First-principles data

Formula	Space group	Method	Hole mass (harmonic mean over directions) [m_e]
Zn5Se2Te3	I-4m2	AM05+U	0.246